According to r2SCAN+rVV10, CaPbHf₂O₆ (#44) has a calculated band-gap energy of 3.78 eV. At the DFT (r2SCAN) level, Pb₄CdSTe₄ (#160) shows a lowest zone-center optical phonon frequency (negative if imaginary) of 23.80 cm-1.